Crystal  Space group  Case  experimental value  Theory  Remark  Result
ordered Hf0.5Ti0.5N(100) surface  P4/nmm  film 6.3 angstroms in thickness  -  rev-vdW-DF2  -  E_vac − E_F 3.7 eV
ordered SnPI0.5Br0.5  Cm  -  -  rev-vdW-DF2  doubtful: it includes the strain energy of another functional's geometry  ΔE_mix vs. Cm SnPI and Cm SnPBr -1.024 meV/atom
Mg3ZnO4  R-3m  neutral Zn vacancy, 32-atom cell, from the pure elements  -  SevenNet-l3i5 (machine-learned potential)  -  formation enthalpy 4.6 eV
4H diamond (carbon)  -  (0001) surface plane, H-capped slab of thickness 8.3 Å  bulk C (diamond, Fd-3m): smallest direct gap = 7.02 eV (single crystal, 295 K, reflectance)  r2SCAN  -  theoretical direct band gap 3.114 eV
molysite (ferric chloride)  R-3  atomically thin sheet, N = 2 layers  -  r²SCAN+rVV10  not the ground state  highest spin moment of any atom 3.994 Bohr magnetons
ordered Sn0.5Ge0.5S2  I4_1/a  atomically thin sheet, N = 2 layers  -  PBE+D3(BJ)  -  cleavage energy 0.3 J/m^2
thorium digermanide (ThGe2)  Cmcm  (001) surface plane, film 7.9 angstroms in thickness  -  r2SCAN  -  E_vac − E_F 3.7 eV
ordered Si2.5Ge1.5C  Cm  P-on-C substitution (PC) (site 1 of 2), 1 in every 6 substituted  -  PET-OMAD-S (machine-learned potential)  -  substitution energy -1.5 eV
CdTeMoO6  P-42_1m  atomically thin sheet, N = 2 layers  -  LDA  -  electron effective mass m* 1.09 mₑ
ordered GaSe0.5S0.5  P-6m2  -  -  r²SCAN+D3(BJ)  -  unit cell dimension a 3.665 Å; unit-cell parameter c 15.79 Å
rocksalt lithium iodide(001) surface  -  film 11.8 angstroms in thickness  -  RPBE  doubtful: it includes the strain energy of another functional's geometry  surface energy γ 0.0 J/m^2
Zr2S3Se  P3m1  -  -  GFN1-xTB (tight binding)  doubtful: it relaxed to a cell whose proportions differ from the given one's by over 8%  electronic DOS in a window of about ±0.4 eV centered on the Fermi energy 0.571 states/eV per atom